regular Si atom (as a self-trapping site) near the interface of monoclinic HfO2(001) on amorphous SiO2, 4-coordinated site (all O) in amorphous SiO<sub>2</sub>, 0.6 Å away from interface 1 by r2SCAN (remark: one site in one model; one charge is only metastable; the carrier is trapped on other atoms nearby; the same calculation in HSE06 missed its lab check) → ε(0/-1) − E<sub>VBM</sub> (monoclinic HfO<sub>2</sub>) 4.84 eV